monoclinic C₄H₈CuN₂O₆ in P2₁/c
functional: r2SCAN+rVV10
hole effective mass at 6° from [101̄]: 15 m₀
effective hole mass parallel to b: 16 m₀
hole effective mass at 8° from [101]: 27 m₀

matlockite-type BiOCl
functional: r2SCAN+rVV10
valence-band hole effective mass within the ab plane: 0.79 m₀
hole effective mass along c: 6.4 m₀

triclinic C₁₀H₁₂INO₆S in P1
functional: r2SCAN+rVV10
hole effective mass at 19° from [111̄]: 12 m₀
hole effective mass at 15° from [111]: 22 m₀

C17H14Cl2O4 in P-1
functional: r2SCAN+rVV10
hole effective mass mh* at 16° from [010]: 14 m₀
hole mass 22° off the a-axis: 36 m₀

rhombohedral CoCmO₃ in R3̄c
functional: r2SCAN+U
valence-band hole effective mass within the ab plane: 5.0 m₀
hole effective mass along c: 3.6 m₀

monoclinic NdYCl₃ in C2/m
functional: r2SCAN+rVV10
effective hole mass parallel to b: 1.4 m₀
hole effective mass along the a axis: 1.8 m₀
effective mass of holes along c*: 45 m₀

GdBi2AuO6 in P2/m
functional: r2SCAN
hole effective mass at 20° from [101̄]: 0.64 m₀
hole effective mass at 12° from [101]: 1.3 m₀
effective hole mass parallel to b: 1.9 m₀

triclinic C₃₁H₁₆BF₁₃N₂ in P1
functional: r2SCAN+rVV10
hole effective mass at 23° from [101̄]: 5.1 m₀
hole effective mass at 6° from [111]: 9.7 m₀
hole effective mass at 18° from [11̄1]: 11 m₀